First-principles data

With r2SCAN+U, we obtain for Co₃MnO₄ in Cmmm, orthorhombic a formation energy of -1.4 eV/atom.
With r²SCAN, we obtain for AgP₈I in P-1, triclinic a formation energy of 0.0 eV/atom.